First-principles data

BNaO8S2 (space group P1, no. 1)
functional: r²SCAN
ΔEf: -1.73 eV per atom

Cu2InLi2 (space group P4_12_12, no. 92)
functional: r²SCAN
ρ: 6.01 g/cm^3
energy relative to competing phases: 152 meV per atom
E_coh per atom: 2.73 eV per atom
N(EF): 0.38 per eV per atom

B14Mo4V (space group R-3m, no. 166)
functional: GGA-PBE
volume: 8.4 Å³ per atom

CuEuScTe3 (space group Cmcm, no. 63)
functional: r²SCAN+rVV10
largest site-resolved magnetic moment: 6.90 μ_B
volume magnetization μ0M: 0.51 T
energy advantage of parallel spin alignment over the best alternative arrangement: 1 meV per magnetic atom

BeNi8Si4Th (space group Cc, no. 9)
functional: r²SCAN
net magnetic moment μ: 0.00 μB per atom

V2H (space group P-3m1)
functional: r²SCAN
volume: 9.7 Å³ per atom

LiTcO4 (space group P2/c)
functional: r²SCAN
ΔEf: -1.70 eV per atom

AlBr2I6LiSi (space group P2_13, no. 198)
functional: r²SCAN
ρ: 3.51 g/cm^3
energy relative to competing phases: 39 meV per atom
E_coh per atom: 2.65 eV per atom

La3LuHf4O14 (space group R-3m)
functional: r²SCANh
calculated bandgap energy: 5.25 eV

1T-CCl2Lu2 (space group P-3m1, no. 164)
functional: r²SCAN
ρ: 6.87 g/cm^3
E_coh per atom: 5.60 eV per atom

WRe2Ni (space group Cmcm)
functional: r²SCAN
volume: 13.9 Å³ per atom

F7Tl3Zn2 (space group Cmmm, no. 65)
functional: r²SCAN
ρ: 7.73 g/cm^3
energy relative to competing phases: 9 meV per atom
E_coh per atom: 3.52 eV per atom